Computed values

Ga2In2AsP3 [P3m1] | GFN1-xTB (tight binding) | volume: 24.2 Å³ per atom
In3GaP2Sb2 [Cm], at 3 GPa | MACE-MPA-0 (machine-learned potential) | volume: 27.9 Å³ per atom
AlLaSeS [Pm], +1.6% (001) biaxial strain | LDA | volume: 22.8 Å³ per atom
AuAg2Cs3Cl6 [C2/m] | PBEsol | volume: 47.4 Å³ per atom